## one Ir atom on free-standing monolayer 1H-MoS2 with two S vacancies, one in each face and as close as they can be, at 2% biaxial tension, where it lands, in a periodic sheet of 79 atoms
HSE06+rVV10 on r2SCAN+rVV10 geometries results
ε_HOMO relative to E_vac on the atom's side: -5.95 eV
LUMO energy relative to the vacuum level on the atom's side: -4.83 eV